B3LYP predicts that orthorhombic LaTaO₄ (remark: doubtful: it includes the strain energy of another functional's geometry) has an energy difference ΔE with respect to the Pbca phase of -8.110 meV per atom.
Hartree-Fock predicts that Sc₂O₃ in #167 (remark: doubtful: it includes the strain energy of another functional's geometry) has an energy difference ΔE with respect to the Pbca phase of -27.60 meV per atom.